Simulation summary

When an O atom (neighbours In at 2.11 Å (which has 6 O), In at 2.21 Å (6 O), In at 2.37 Å (6 O), In at 2.38 Å (5 O)) in amorphous In-Ga-Zn oxide (In:Ga:Zn = 5:1:3) (defect-free, quenched sample 2, 1 eV broadening, energy scale calibrated to ZnO's measured peak) is calculated with r²SCAN with half a core hole (remark: not checked against measurements; a learned potential made the glass), the oxygen K-edge photoabsorption cross section at peak 1 of 2 is 1.24 Mb and the peak absorption cross section at the oxygen K edge (2nd peak out of 2) is 1.05 Mb.

When an O atom (neighbours Ga at 1.82 Å (which has 4 O), In at 2.08 Å (5 O), In at 2.23 Å (6 O); 3.39 Å from the defect) at an O vacancy (charge 0; the missing O was bonded to 3 In and 1 Zn; nearest metals Zn at 1.7 Å, In at 1.8 Å, In at 2.2 Å, In at 2.6 Å and Zn at 3.5 Å) in amorphous indium gallium zinc oxide with an atomic ratio of In:Ga:Zn = 2:1:1 (convolved with a 1 eV broadening function, energies calibrated on the observed peak of ZnO) is calculated with LAK with a full core hole on r²SCAN geometries (remark: not checked against measurements; a learned potential made the glass), the oxygen K-edge photoabsorption cross section at peak 1 of 2 is 0.96 Mb and the peak absorption cross section at the oxygen K edge (2nd peak out of 2) is 0.86 Mb.

When an O atom (neighbours Ga at 1.89 Å (which has 5 O), In at 2.10 Å (5 O), In at 2.18 Å (6 O)) in amorphous In-Ga-Zn oxide (In:Ga:Zn = 1:2:1) (defect-free, quenched sample 2, 1 eV broadening, energy scale calibrated to ZnO's measured peak) is calculated with r²SCAN with half a core hole (remark: not checked against measurements; a learned potential made the glass), the oxygen K-edge photoabsorption cross section at peak 1 of 2 is 1.25 Mb and the peak absorption cross section at the oxygen K edge (2nd peak out of 2) is 0.70 Mb.

When an O atom (of a hydroxyl; neighbours Ga at 1.88 Å (which has 4 O), In at 2.15 Å (5 O); H at 0.966 Å; 0.97 Å from the defect) at interstitial H (charge +1; as a hydroxyl; nearest metals Ga at 2.4 Å, In at 2.6 Å, Zn at 3.2 Å, Zn at 3.4 Å and Ga at 3.8 Å) in a-InGaZnO4 (low density, 5.24 g/cc) (convolved with a 1 eV broadening function, energies calibrated on the observed peak of ZnO) is calculated with r²SCAN with a full core hole (remark: not checked against measurements; a learned potential made the glass; the structure isn't a minimum in HSE06), the oxygen K-edge photoabsorption cross section at peak 1 of 4 is 1.44 Mb, the peak absorption cross section at the oxygen K edge (2nd peak out of 4) is 1.06 Mb, the O K-edge absorption cross section at the 3rd of 4 peaks is 0.68 Mb and the oxygen K-edge X-ray absorption cross section at peak 4 of 4 is 0.55 Mb.

When an O atom (neighbours Zn at 1.99 Å (which has 4 O), Zn at 2.04 Å (5 O), Zn at 2.05 Å (5 O), In at 2.14 Å (5 O); 3.56 Å from the defect) at an O vacancy (charge 0; the missing O was bonded to 2 In and 2 Zn; nearest metals In at 1.7 Å, Zn at 2.3 Å, In at 2.5 Å, Zn at 2.6 Å and Zn at 3.1 Å) in amorphous In-Zn oxide (In:Zn = 1:3) (1 eV broadening, energy scale calibrated to ZnO's measured peak) is calculated with r²SCAN with a full core hole (remark: not checked against measurements; a learned potential made the glass; it may ionize in a larger cell; includes a lasting rearrangement of the glass), the maximum cross section σ_max of the sole O K-edge absorption peak is 1.06 Mb.

When an O atom (neighbours Zn at 2.04 Å (which has 5 O), In at 2.08 Å (5 O), In at 2.09 Å (6 O)) in amorphous In-Ga-Zn oxide (In:Ga:Zn = 10:1:1) (defect-free, quenched sample 3, rearranged to a lower form, 1 eV broadening, energy scale calibrated to ZnO's measured peak) is calculated with LAK with a full core hole on r²SCAN geometries (remark: not checked against measurements; a learned potential made the glass), the oxygen K-edge photoabsorption cross section at peak 1 of 3 is 0.62 Mb, the peak absorption cross section at the oxygen K edge (2nd peak out of 3) is 0.64 Mb and the O K-edge absorption cross section at the 3rd of 3 peaks is 0.77 Mb.

When an O atom (neighbours In at 2.04 Å (which has 4 O), In at 2.06 Å (5 O), In at 2.09 Å (5 O); 2.54 Å from the defect) at an O vacancy (charge 0; the missing O was bonded to 2 In and 1 Ga; nearest metals Ga at 1.6 Å, In at 2.2 Å, In at 2.6 Å, Ga at 3.0 Å and In at 3.6 Å) in amorphous indium gallium oxide with an atomic In:Ga ratio of 3:1 (convolved with a 1 eV broadening function, energies calibrated on the observed peak of ZnO) is calculated with r²SCAN with half a core hole (remark: not checked against measurements; a learned potential made the glass), the oxygen K-edge photoabsorption cross section at peak 1 of 2 is 1.29 Mb and the peak absorption cross section at the oxygen K edge (2nd peak out of 2) is 0.81 Mb.

We ran r²SCAN with a full core hole on an O atom (neighbours Ga at 1.83 Å (which has 4 O), Zn at 1.91 Å (4 O), Zn at 1.94 Å (4 O), Zn at 2.50 Å (5 O)) in amorphous indium gallium zinc oxide with an atomic ratio of In:Ga:Zn = 1:1:2 (defect-free, quenched sample 1, rearranged to a lower-energy structure, broadened by 1 eV, energy axis aligned to the experimental ZnO peak) (remark: not checked against measurements; a learned potential made the glass) and found that its oxygen K-edge photoabsorption cross section at peak 1 of 4 is 1.07 Mb, its peak absorption cross section at the oxygen K edge (2nd peak out of 4) is 1.05 Mb, its O K-edge absorption cross section at the 3rd of 4 peaks is 0.39 Mb and its oxygen K-edge X-ray absorption cross section at peak 4 of 4 is 0.38 Mb.

We ran r²SCAN with half a core hole on an O atom (neighbours Ga at 1.86 Å (which has 5 O), Ga at 1.87 Å (4 O), In at 2.18 Å (5 O)) in amorphous indium gallium zinc oxide with an atomic ratio of In:Ga:Zn = 1:3:2 (no defects, quench #3, broadening = 1 eV, energy calibrated to expt. ZnO peak) (remark: not checked against measurements; a learned potential made the glass) and found that its oxygen K-edge photoabsorption cross section at peak 1 of 4 is 1.01 Mb, its peak absorption cross section at the oxygen K edge (2nd peak out of 4) is 0.84 Mb, its O K-edge absorption cross section at the 3rd of 4 peaks is 0.79 Mb and its oxygen K-edge X-ray absorption cross section at peak 4 of 4 is 0.43 Mb.

When an O atom (neighbours Ga at 1.94 Å (which has 5 O), Zn at 1.96 Å (4 O), In at 2.21 Å (6 O), In at 2.25 Å (5 O); 2.45 Å from the defect) at an O vacancy (charge 0; the missing O was bonded to 3 In and 1 Zn; nearest metals In at 1.9 Å, In at 2.2 Å, Zn at 2.3 Å, In at 2.3 Å and Zn at 3.2 Å) in amorphous indium gallium zinc oxide with an atomic ratio of In:Ga:Zn = 4:2:3 (convolved with a 1 eV broadening function, energies calibrated on the observed peak of ZnO) is calculated with r²SCAN with a full core hole (remark: not checked against measurements; a learned potential made the glass; it may ionize in a larger cell), the oxygen K-edge photoabsorption cross section at peak 1 of 4 is 1.20 Mb, the peak absorption cross section at the oxygen K edge (2nd peak out of 4) is 0.65 Mb, the O K-edge absorption cross section at the 3rd of 4 peaks is 0.53 Mb and the oxygen K-edge X-ray absorption cross section at peak 4 of 4 is 0.49 Mb.

When the mean spectrum of 32 random O atoms in amorphous In-Zn oxide (In:Zn = 1:1) (defect-free, 1 eV broadening, energy scale calibrated to ZnO's measured peak) is calculated with LAK with a full core hole on r²SCAN geometries (remark: not checked against measurements; a learned potential made the glass), the oxygen K-edge photoabsorption cross section at peak 1 of 2 is 0.87 Mb and the peak absorption cross section at the oxygen K edge (2nd peak out of 2) is 0.74 Mb.

We ran r²SCAN with half a core hole on an O atom (neighbours Zn at 1.93 Å (which has 4 O), In at 2.09 Å (5 O), In at 2.14 Å (6 O); 2.01 Å from the defect) at an O vacancy (charge +2; the missing O was bonded to 2 In and 2 Zn; nearest metals Zn at 1.8 Å, In at 2.3 Å, Zn at 2.9 Å, In at 2.9 Å and Zn at 3.2 Å) in amorphous indium gallium zinc oxide with an atomic ratio of In:Ga:Zn = 2:1:2 (convolved with a 1 eV broadening function, energies calibrated on the observed peak of ZnO) (remark: not checked against measurements; a learned potential made the glass) and found that its oxygen K-edge photoabsorption cross section at peak 1 of 6 is 0.86 Mb, its peak absorption cross section at the oxygen K edge (2nd peak out of 6) is 0.83 Mb, its O K-edge absorption cross section at the 3rd of 6 peaks is 0.80 Mb, its oxygen K-edge X-ray absorption cross section at peak 4 of 6 is 0.77 Mb, its oxygen K-edge X-ray absorption cross section at peak 5 of 6 is 0.60 Mb and its oxygen K-edge X-ray absorption cross section at peak 6 of 6 is 0.44 Mb.

When an O atom (neighbours In at 2.06 Å (which has 5 O), In at 2.26 Å (6 O), In at 2.33 Å (6 O), In at 2.37 Å (6 O)) in In2O3 with an amorphous structure (no defects, quench #3, broadening = 1 eV, energy calibrated to expt. ZnO peak) is calculated with r²SCAN with a full core hole (remark: not checked against measurements; a learned potential made the glass), the oxygen K-edge photoabsorption cross section at peak 1 of 3 is 1.05 Mb, the peak absorption cross section at the oxygen K edge (2nd peak out of 3) is 0.79 Mb and the O K-edge absorption cross section at the 3rd of 3 peaks is 0.36 Mb.

When an O atom (of a hydroxyl; neighbours Ga at 1.96 Å (which has 4 O), In at 2.28 Å (5 O), In at 2.35 Å (5 O); H at 0.972 Å; 0.97 Å from the defect) at interstitial H (charge +1; as a hydroxyl; nearest metals Ga at 2.4 Å, In at 2.7 Å, In at 2.7 Å, Ga at 2.9 Å and Ga at 3.1 Å) in amorphous In-Ga-Zn oxide (In:Ga:Zn = 4:1:1) (1 eV broadening, energy scale calibrated to ZnO's measured peak) is calculated with LAK with a full core hole on r²SCAN geometries (remark: not checked against measurements; a learned potential made the glass), the oxygen K-edge photoabsorption cross section at peak 1 of 2 is 1.58 Mb and the peak absorption cross section at the oxygen K edge (2nd peak out of 2) is 0.98 Mb.

When an O atom (neighbours Ga at 1.87 Å (which has 5 O), Zn at 1.94 Å (4 O), In at 2.19 Å (6 O)) in amorphous indium gallium zinc oxide with an atomic ratio of In:Ga:Zn = 2:2:1 (no defects, quench #4, broadening = 1 eV, energy calibrated to expt. ZnO peak) is calculated with r²SCAN with half a core hole (remark: not checked against measurements; a learned potential made the glass), the oxygen K-edge photoabsorption cross section at peak 1 of 2 is 0.89 Mb and the peak absorption cross section at the oxygen K edge (2nd peak out of 2) is 0.93 Mb.

We ran r²SCAN with half a core hole on an O atom (neighbours Ga at 1.95 Å (which has 5 O), In at 2.11 Å (6 O), In at 2.16 Å (6 O)) in amorphous indium gallium oxide with an atomic In:Ga ratio of 1:1 (no defects, quench #4, broadening = 1 eV, energy calibrated to expt. ZnO peak) (remark: not checked against measurements; a learned potential made the glass) and found that its oxygen K-edge photoabsorption cross section at peak 1 of 2 is 1.06 Mb and its peak absorption cross section at the oxygen K edge (2nd peak out of 2) is 1.05 Mb.

We ran LAK with a full core hole on r²SCAN geometries on an O atom (neighbours Ga at 1.83 Å (which has 5 O), Zn at 1.95 Å (4 O), In at 2.06 Å (6 O)) in amorphous indium gallium zinc oxide with an atomic ratio of In:Ga:Zn = 1:1:4 (no defects, quench #3, broadening = 1 eV, energy calibrated to expt. ZnO peak) (remark: not checked against measurements; a learned potential made the glass) and found that its oxygen K-edge photoabsorption cross section at peak 1 of 3 is 1.14 Mb, its peak absorption cross section at the oxygen K edge (2nd peak out of 3) is 0.73 Mb and its O K-edge absorption cross section at the 3rd of 3 peaks is 0.45 Mb.

We ran r²SCAN with half a core hole on an O atom (of a hydroxyl; neighbours Zn at 2.05 Å (which has 4 O), In at 2.10 Å (6 O), In at 2.54 Å (6 O); H at 0.971 Å; 0.97 Å from the defect) at interstitial H (charge +1; as a hydroxyl; nearest metals Zn at 2.2 Å, Zn at 2.5 Å, In at 2.6 Å, In at 2.7 Å and Ga at 2.9 Å) in amorphous indium gallium zinc oxide with an atomic ratio of In:Ga:Zn = 5:1:6 (convolved with a 1 eV broadening function, energies calibrated on the observed peak of ZnO) (remark: not checked against measurements; a learned potential made the glass) and found that its oxygen K-edge photoabsorption cross section at peak 1 of 2 is 1.12 Mb and its peak absorption cross section at the oxygen K edge (2nd peak out of 2) is 1.12 Mb.

When an O atom (of a hydroxyl; neighbours Ga at 1.94 Å (which has 4 O), Zn at 2.06 Å (4 O); H at 0.972 Å; 0.97 Å from the defect) at interstitial H (charge +1; as a hydroxyl; nearest metals Ga at 2.4 Å, Zn at 2.7 Å, Zn at 2.8 Å, Zn at 2.9 Å and Ga at 3.0 Å) in amorphous indium gallium zinc oxide with an atomic ratio of In:Ga:Zn = 3:1:1 (convolved with a 1 eV broadening function, energies calibrated on the observed peak of ZnO) is calculated with r²SCAN with half a core hole (remark: not checked against measurements; a learned potential made the glass), the oxygen K-edge photoabsorption cross section at peak 1 of 2 is 1.42 Mb and the peak absorption cross section at the oxygen K edge (2nd peak out of 2) is 0.75 Mb.